First-principles data

CrAu3 [Pm-3m] | r2SCAN | bulk modulus B 138 GPa
Sn4Te5 [P-3m1, trigonal] | r2SCAN+rVV10 | bulk modulus B 36 GPa
V5Mo4Cr [P4/mmm] | r2SCAN | bulk modulus B 202 GPa
Rb2PtF6 [P-3m1, trigonal] | r2SCAN | bulk modulus B 30 GPa
Hf3CoIrCuAl3 [P-6] | r2SCAN | bulk modulus B 159 GPa
Y3Rh4In [P4/mmm, tetragonal] | r2SCAN | bulk modulus B 127 GPa
La6IrS5 [C2/m, monoclinic] | r2SCAN+rVV10 | bulk modulus B 80 GPa
La9Al3N2 [P-3m1, trigonal] | r2SCAN | bulk modulus B 48 GPa